Formula; Symmetry; Method; Lattice constant a [Å]; Lattice constant c [Å]; Density [g/cm³]; Mean distance to the nearest neighbour [Å]; Shortest distance from Sc to its first shell of neighbours [Å]; Longest distance from Sc to its first shell of neighbours [Å]
InN7Sc6; No. 166; DFT-PBEsol; 3.188; 54.34; 5.026; 2.242; 2.220; 2.249